Simulation summary

The (001) face of orthorhombic NdP3O9 (C2221, #20) (terminated by half a plane of O, with O and PO3 beneath, from the bulk band edges) was studied in DFT-HSE06 (remark: 4f levels left out), where its electron affinity (EA) equals 1.1 eV.